Simulation summary

## Tl3MnSn2Se6 (C2/m)
r²SCAN+rVV10 results
centre of gravity of the occupied Sn 5s states with respect to the Fermi energy: -7.54 eV
Sn 5p electron count per atom (filled states): 2.0
Se 4p electron count per atom (filled states): 4.6
centre of gravity of the occupied Se 4p states with respect to the Fermi energy: -3.14 eV

## VFe2Ir (P4/mmm, No. 123)
r2SCAN meta-GGA results
site-resolved magnetic moment (V): -1.64 μ_B
site-resolved magnetic moment (Fe): 2.71 μ_B
site-resolved magnetic moment (Ir): 0.33 μ_B

## IrPtP (F-43m, No. 216)
HSE06 hybrid DFT results
calculated band-gap energy: 0.00 eV

## Hg3UTe2Cl6 (P2_1/c, No. 14)
r²SCAN+rVV10 results
magnetization: 0.064 T